Simulation summary

Formula; Space group; Case; Theory; Cleaving energy [J m-2]
δ-GaSe; P63mc; sheet, 1 layer; r2SCAN+D3(BJ); 0.3